We ran r2SCAN+rVV10 on FE PbTiO3 (tetragonal, P4mm, (001) orientation) between the Co-terminated faces of two CoAl(001) electrodes shorted together (17 cation planes thick, ending in TiO2, CsCl-type CoAl strained to fit the film, abrupt single-domain model, at the interface that the polarization points away from) (remark: not checked against measurements) and found that its distance from the film's outermost cations to the electrode's first plane is 2.12 Å, its buckling of the electrode's first plane is 0.00 Å, its Bader charge of the nearer half of the electrode is 2.42 e/nm², its mean Bader charge of the film's outermost O is -1.18 e and its greatest height of the film's O beyond its outermost cations is 0.28 Å.
We ran r2SCAN + Boltzmann transport with a constant mean free path on Ca2Pd3Ge (space group R-3m, rhombohedral) (after r2SCAN structural relaxation) (remark: not checked against measurements) and found that its transverse orbital magnetoresistance Δρ/ρ (averaged over three axes, with field times mean free path at 100 T nm) is 2.3 %, its transverse orbital magnetoresistance Δρ/ρ (averaged over three axes, with field times mean free path at 1000 T nm) is 62 %, its longitudinal orbital magnetoresistance Δρ/ρ (averaged over three axes, with field times mean free path at 100 T nm) is 1.2 % and its longitudinal orbital magnetoresistance Δρ/ρ (averaged over three axes, with field times mean free path at 1000 T nm) is 27 %.
When dissociative attachment of an electron to an isolated V(OH) molecule yielding OH⁻ and atomic V is calculated with CCSD(T)//ωB97X-D3(BJ) (remark: not checked against measurements; a ground state's spin is unsure), the thermochemical threshold energy at 0 K is 2.58 eV.
We ran ωB97M-V without VV10//ωB97X-D3(BJ) on gaseous CHClBr2 (name: dibromochloromethane) and found that its dipole moment is 0.91 D and its mean static electronic polarizability is 10.6 Å³.
When the reaction AlEt3 → AlEt2* + Et* (AlEt3 = triethylaluminium) at a full inhibitor layer of (dimethylamino)trimethylsilane (bound by SiMe3(NMe2) → SiC5H14N* + ½ H2; 1.9 per nm²) on bare Ru(0001) surface (in-plane cell area 1.57 nm², pressure of the gas 10 Pa) is calculated with transition-state theory on optB88-vdW//r2SCAN+rVV10 (remark: not checked against measurements; from a constrained structure, not a true saddle; the inhibitors move aside, over an unknown barrier; the product can fall back, so it assumes a further step that takes 1 s; the top may be a constrained point on the way into the layer; with estimated vibrations), the log10 of the net rate per site in s⁻¹, ignoring competing reactions (150 °C) is -1.2, the log10 of the net rate per site in s⁻¹, ignoring competing reactions (250 °C) is -3.8 and the log10 of the net rate per site in s⁻¹, ignoring competing reactions (350 °C) is -5.7.
We ran transition-state theory on optB88-vdW//r2SCAN+rVV10 on (2,4-dimethylpentadienyl)(ethylcyclopentadienyl)ruthenium adsorbed on a full inhibitor layer of butanal (bound by butanal → C4H8O*; 0.9 per nm²) on amorphous Si3N4 with 4.3 NH2 and 4.3 NH per nm² (1.16 nm² cell, gas at 10 Pa) (remark: not checked against measurements; crowded by its periodic images; one patch of a glass that a learned potential made; the slab has a lower form; with estimated vibrations) and found that its log10 of the equilibrium fractional coverage by the intact molecule, ignoring reactions (250 °C) is -3.4.
We ran r2SCAN ΔSCF on B at the C position (BC) in 4H-SiC (space group P6_3mc, hexagonal) (4H polytype, charge -1, on the C site with 4 Si at 1.89 Å, atom: Si with 3 C at 1.90 to 1.91 Å and 1 B at 1.91 Å, 1.9 Å from the defect) (remark: such values missed their lab check; the frozen core may make Si's shifts 10 to 20% too large) and found that its core-level Si 2p binding-energy shift (relative to the same site in the perfect crystal) is -1.19 eV, its core-level Si 2p binding-energy shift (relative to the mean over Si's sites in the perfect crystal) is -1.18 eV, its initial-state part of the Si 2p shift (relative to the same site in the perfect crystal) is -1.10 eV and its final-state (screening) part of the Si 2p shift (relative to the same site in the perfect crystal) is -0.09 eV.
When Rb3Au7 (space group Cmmm, orthorhombic) (r2SCAN-optimized geometry with lattice parameters a < c < b) is calculated with r2SCAN + Boltzmann transport with a constant mean free path (remark: not checked against measurements), the transverse orbital magnetoresistance Δρ/ρ (averaged over three axes, with field times mean free path at 100 T nm) is 2.3 %, the transverse orbital magnetoresistance Δρ/ρ (averaged over three axes, with field times mean free path at 1000 T nm) is 61 %, the longitudinal orbital magnetoresistance Δρ/ρ (averaged over three axes, with field times mean free path at 100 T nm) is 0.86 % and the longitudinal orbital magnetoresistance Δρ/ρ (averaged over three axes, with field times mean free path at 1000 T nm) is 17 %.
We ran PBE0-D3(BJ)//ωB97X-D3(BJ) on the gas-phase ion-pair formation e⁻ + SnEtCl → SnEt⁺ + Cl⁻ + e⁻ (remark: not checked against measurements) and found that its thermochemical threshold energy at 0 K is 7.16 eV.
When diffusion of the Co vacancy along the coincidence interface of Si-terminated CoSi2(111) with N-terminated WC-type TaN(0001) (matched at 7:12 surface cells, rotated by 10.9°, TaN strained by -2.2% and -2.2%) is calculated with GGA-PBEsol (remark: the same calculation in r2SCAN missed its lab check; an idealized interface; a lower structure may exist; the clean interface may be only metastable), the migration barrier (along [-101]) is 1.58 eV, the migration barrier (along [1-21]) is 1.58 eV, the migration barrier in the easiest direction minus the bulk's is -0.98 eV and the migration barrier in the easiest direction minus the bulk's, plus the segregation energy is -2.14 eV.
When a substitutional Au dopant (AuC) in cubic diamond (C) (charge q = 0, 2S = 3, n_def = 1×10²⁰ cm⁻³) is calculated with HSE06 (partly with r2SCAN force constants) + T-matrix and Boltzmann transport (remark: the same calculation in r2SCAN missed its lab check; leaves out scattering by the defect's spin or reorientation; from a small supercell, whose images affect the defect strongly), the lattice thermal conductivity at 300 K (free paths limited by boundaries to 20 nm) is 64.4 W/(m K), the lattice thermal conductivity at 300 K (free paths limited by boundaries to 100 nm) is 179 W/(m K) and the lattice thermal conductivity at 300 K (free paths limited by boundaries to 1000 nm) is 346 W/(m K).
When B on Ga's site next to a vacancy of N in wurtzite GaN (space group P63mc) (in its lowest form at each charge) is calculated with HSE (remark: its two charges lie on unlike sites or axes; not checked against measurements), the transition level above the valence band top at a hydrostatic volume change of -1.5% (+3/+1) is 0.651 eV, the transition level above the valence band top at a hydrostatic volume change of +1.5% (+3/+1) is 0.882 eV, the transition level above the valence band top at -2% biaxial strain in the (001) plane (+3/+1) is 0.218 eV, the transition level above the valence band top at +2% biaxial strain in the (001) plane (+3/+1) is 1.165 eV, the transition level above the valence band top at -1% strain under uniaxial stress along [100] in the most favourable orientation (+3/+1) is 0.670 eV and the transition level above the valence band top at +1% strain under uniaxial stress along [100] in the most favourable orientation (+3/+1) is 0.841 eV.
When one impact of a neutral 6.8 eV Xe atom on bare Pt(111) surface (incident angle 30° (0° = normal), undeflected path 1.38 Å from one Pt and 1.69 Å from a second, both in the top layer, sample at 0 K, depths referenced to the topmost host atom, negative outward) is calculated with r2SCAN molecular dynamics (remark: one trajectory, not a mean), the gain in potential energy (at 118.7 fs) is 3.65 eV, the gain in potential energy (at 154.7 fs) is 2.43 eV, the gain in potential energy (at 190.7 fs) is 2.32 eV, the gain in potential energy (at 226.7 fs) is 2.75 eV, the gain in potential energy (at 298.7 fs) is 2.35 eV and the gain in potential energy (at 334.7 fs) is 1.61 eV.
When the reaction CH3NCH* + O* → CH3NC* + OH* on Mo(321) is calculated with r2SCAN+rVV10//rev-vdW-DF2 (remark: the same calculation in rev-vdW-DF2 missed its lab check), the activation barrier from the separately adsorbed reactants is 1.49 eV.
We ran DD-r2SCAN on Si at the N position (SiN) in w-AlN (global-minimum configuration found for each charge state) (remark: not checked against measurements) and found that its transition level above valence band (+1/0) is 2.82 eV, its pressure coefficient of the transition level's height above the valence band (+1/0) is 10 meV/GPa and its pressure coefficient of the transition level's depth below the conduction band (+1/0) is 33 meV/GPa. In the lab, AlN (P63mc) shows a defect level below the conduction band of 250 meV, or 0.25 eV (for Si, donor, activation energy).
We ran HSE06 on r2SCAN+rVV10 geometries on In-doped rocksalt AlN with 8.33% of the cation sites substituted (relaxed lattice parameters and positions (zero stress), one Al44In4N48 SQS, no configurational averaging) (remark: this method missed its lab check) and found that its computed band gap (counting any defect levels) is 5.5 eV.
We ran r²SCAN on (110) cleavage of HfN (space group Fm-3m, cubic) (hafnium and nitrogen in the top layer of each fracture surface, split between planes spaced 1.60 Å apart) (remark: r2SCAN probably overstates the clean faces' magnetism) and found that its rigid separation energy (at a rigid opening of 0.15 Å) is 0.195 J/m², its rigid separation energy (at a rigid opening of 0.3 Å) is 0.665 J/m², its rigid separation energy (at a rigid opening of 0.45 Å) is 1.274 J/m², its rigid separation energy (at a rigid opening of 0.55 Å) is 1.710 J/m², its rigid separation energy (at a rigid opening of 0.6 Å) is 1.928 J/m² and its rigid separation energy (at a rigid opening of 0.8 Å) is 2.772 J/m².
When Na2PdH2 (space group I4/mmm) (r2SCAN structure) is calculated with r²SCAN, the product ρλ of resistivity and mean free path (constant mean free path, along a) is 58.0 ×10⁻¹⁶ Ω m², the product ρλ of resistivity and mean free path (constant mean free path, along c) is 654 ×10⁻¹⁶ Ω m² and the product ρλ of resistivity and mean free path (constant mean free path, from the conductivity's mean over directions) is 83.2 ×10⁻¹⁶ Ω m².
When a Zr atom (bonded to 4 I, and to 3 O of the surface) of intact adsorbed ZrI4 on hydroxylated α-Al2O3(0001), with 15.3 bridging OH per nm² (coverage 0.73 per nm²) is calculated with HSE06 ΔSCF on r2SCAN+rVV10 geometries (remark: its lab check passed, but had no case like this; its calibration, in a metal, may not carry over; less sure for a transition metal in a compound), the core-level Zr 3d5/2 binding energy (from the vacuum level of the adsorbate-free surface, calibrated to one measured line) is 186.12 eV.
When outward diffusion of F at the Si-terminated TaSi2(10-12) surface (1.0 F atoms/nm², from its most stable site up to 2.15 Å deep to that on the surface) is calculated with RPBE + harmonic transition-state theory on rescaled rev-vdW-DF2 geometries and vibrations (remark: not checked against measurements; a host atom moved far off its site), the log10 of the rate constant in s⁻¹ (200 °C) is 11.2, the log10 of the rate constant in s⁻¹ (300 °C) is 11.5 and the log10 of the rate constant in s⁻¹ (400 °C) is 11.7.
We ran B2GP-PLYP-D3(BJ)//ωB97X-D3(BJ) on the gas-phase ion-pair formation e⁻ + GeMe3(OCH2CF3) → GeMe2(OCH2CF3)⁺ + CH3⁻ + e⁻ (remark: not checked against measurements) and found that its thermochemical threshold energy at 0 K is 9.86 eV.
When a surface O atom (bonded to 2 Si, and to Ru of the adsorbate; 1.8 Å below the adsorbate-free surface's top heavy atom) beside intact adsorbed RuO4 on dried non-crystalline SiO2 with strained, surface-exposed Si and free OH at an areal density of 1.4 nm⁻² (surface coverage 0.69 nm⁻²) is calculated with PBEsol ΔSCF on r2SCAN+rVV10 geometries (remark: its lab check passed, but had no case like this; one small patch, and a learned potential made the glass; the surface is metastable, as it has a lower form), the core-level O 1s binding energy (from the vacuum level of the adsorbate-free surface, calibrated to one measured line) is 537.54 eV and the core-level O 1s binding-energy shift (relative to the substrate's own line) is -0.64 eV.
We ran rev-vdW-DF2 on Al(acac)I adsorbed on Al/Co-terminated CoAl(110) (acac: acetylacetonate) (remark: this method missed its lab check; a pose with a barely broken bond is lower; some starts fell apart, so it may be short-lived) and found that its formation energy (against Al(s), CH4(g), H2O(g), HI(g) and H2(g)) is 0.27 eV.
We ran transition-state theory on r2SCAN+rVV10 on the reaction O-H* + Ru(EtCp)2 → O-Ru(EtCp)* + EtCpH (Ru(EtCp)2 = bis(ethylcyclopentadienyl)ruthenium) at a full inhibitor layer of 3-hexyne (bound by hexyne + H* → C6H11*; 2.5 per nm²), less one molecule per cell, on a-HfO2 (6.7 OH/nm²) (in-plane cell area 1.19 nm², pressure of the gas 10 Pa) (remark: not checked against measurements; from a constrained structure, not a true saddle; one patch of a glass that a learned potential made; with estimated vibrations) and found that its log10 of the reaction probability per collision (250 °C) is -19.9.
We ran HSE06 on r2SCAN geometries on an O atom (bonded to 2 In and 2 Zn; 3.79 Å from the defect) at interstitial H (charge +1; as a hydroxyl; nearest metals Zn at 2.2 Å, Zn at 2.3 Å, In at 2.7 Å, In at 2.8 Å and Zn at 2.9 Å) in amorphous In-Zn oxide (In:Zn = 1:3) (remark: such values missed their lab check; a learned potential made the glass) and found that its quadrupole coupling C_Q of ¹⁷O is 3.44 MHz.
We ran RPBE//rev-vdW-DF2 on the SiH2I/TiSi(210) adsorption system (Si-terminated surface, crystal axes chosen so that b < c < a) (remark: the same calculation in rev-vdW-DF2 missed its lab check; some starts fell apart, so it may be short-lived) and found that its formation energy (against SiH4(g), HI(g) and H2(g)) is -1.23 eV.
When off-center substitutional B at the Mo site in MoSi2 (space group I4/mmm, tetragonal) is calculated with RPBE + defect scattering theory (remark: not checked against measurements; only the initial slope, as a whole at.% may add far less), the residual resistivity in the dilute limit (averaged over directions) is 139 μΩ cm per at.%.
We ran r2SCAN+rVV10 on r2SCAN geometries on an extra Ru atom in amorphous LaAlO3 (charge 0, mean over cells' lowest sites) (remark: not checked against measurements; a learned potential made the glass) and found that its solution energy (against bulk Ru) is 3.41 eV and its solution energy (against a free Ru atom) is -3.26 eV.
We ran r2SCAN+rVV10//rev-vdW-DF2 on the elementary step SiH3Br* + * → SiH2Br* + H* on C54-TiSi2(111) with Si termination (remark: not checked against measurements; a pose with a barely broken bond is lower) and found that its reaction energy (each species adsorbed separately) is -0.62 eV.
We ran r2SCAN-D4//ωB97X-D3(BJ) on the gas-phase dissociative ionization e⁻ + MnOF → MnF⁺ + O + 2 e⁻ (remark: not checked against measurements) and found that its thermochemical threshold energy at 0 K is 12.41 eV.
When the aqueous cleavage of the Al-N bond of [Al(OH)3-NH2]⁻ (a cluster model of AlN in an alkali) by HCl (3 further explicit waters, etchant at 1 mol/L, its parts already together, a path on which the metal first binds the new group) is calculated with ωB97M-V/C-PCM//B3LYP-D4 (remark: this method missed its lab check; the metal has fewer neighbors than in many solids, so may react far more easily than its film; the metal may hold too few waters; ωB97M-V's barriers on metals are below measured ones), the Gibbs energy barrier at 25 °C (largest rise from the reactants or any minimum reached first) is 35.6 kJ/mol and the log10 of the Eyring rate per bond in s⁻¹ (25 °C, 1 mol/L of preassociated etchant) is 6.6.
We ran GGA-PBEsol on interstitial O at the Σ9 (221)[1-10] symmetric tilt grain boundary in fluorite CoSi2 (one solute atom per 1.27 nm²) (remark: not checked against measurements) and found that its segregation energy from an interstitial site in bulk CoSi2 (negative if bound) (most stable site) is -1.23 eV.